Calculated properties

Task: estimate the TM result for copper substituting for platinum (Cu_Pt) in Pt3Ru3MoTa [P-6m2] (1/9 substitution).
Answer: density of states within about 0.4 eV of the Fermi level 0.623 states/eV per atom

Task: estimate the BLYP result for Ga3Ir4TaCa2 [C222].
Answer: density of states within about 0.4 eV of the Fermi level 0.492 states/eV per atom

Q: What does r2SCAN meta-GGA give for Co substituting for Sn in NiAs-type IrSn [P63/mmc] (8.33% Co)?
A: The density of states within about 0.4 eV of the Fermi level is 0.465 states/eV per atom, the spin polarisation near the Fermi level is -11.98 %, the net spin moment of the cell is 2.991 μB and the largest spin moment on one atom is 2.378 μB.

Task: estimate the HSE06 hybrid DFT result for In5PdY2Dy [Amm2].
Answer: calculated band gap 0.00 eV

Task: estimate the MACE-MPA-0 (machine-learned potential) result for Pd3CoV12 [Fm-3].
Answer: energy of formation -0.14 eV/atom

Q: What does PET-OMat-S+D3(BJ) (machine-learned potential) give for Ca2SCl2 [R-3m]?
A: The bulk modulus is 27 GPa.

Task: estimate the r2SCAN meta-GGA result for RhCr [P4/mmm].
Answer: lattice constant a 2.626 Å, lattice constant c 3.655 Å, density 10.20 g/cm³, mean distance to the nearest neighbour 2.605 Å and shortest distance between two atoms 2.605 Å

Q: What does PBEsol+DMFT give for a (010) surface slab of Ir5Mn (roughly 11 Å in thickness, outermost Ir sites occupied by Co)?
A: The calculated band gap is 0.00 eV.

Q: What does r2SCAN meta-GGA give for Co3PtCu3 [R3m]?
A: The calculated band gap is 0.00 eV.

Q: What does vdW-DF3-opt1 give for tellurium substituting for boron (Te_B) in Ta3B2 [P4/mbm] (1/12 substitution) (remark: doubtful: it includes the strain energy of another functional's geometry)?
A: The substitution energy is 4.89 eV.

Task: estimate the DFT-LDA result for Pd2AgY3Si2Ge [Amm2].
Answer: density of states within about 0.4 eV of the Fermi level 0.525 states/eV per atom

Task: estimate the HSE12 result for the (110) surface of Sb6S2Te7 [C2/m] (8.2 Å film).
Answer: calculated smallest direct gap 1.265 eV

Task: estimate the PET-MAD-S 1.6 (machine-learned potential) result for Pd4CuSn [C2/m].
Answer: lowest optical phonon at the zone centre (negative if imaginary) 79.13 cm⁻¹

Task: estimate the r2SCAN meta-GGA result for gold substituting for phosphorus (Au_P) in Mg2PN3 [Cmc21] (1/6 substitution).
Answer: net spin moment of the cell 2 μB and largest spin moment on one atom 0.457 μB

Task: estimate the r2SCAN meta-GGA result for a (10-10) slab of AuRh4Ti3 [R-3m] (6.3 Å thick film).
Answer: calculated band gap 0.00 eV

Task: estimate the r2SCAN meta-GGA result for a (001) slab of Ag2Ba2S2Se [C2/m] (5.9 Å thick film).
Answer: calculated band gap 2.03 eV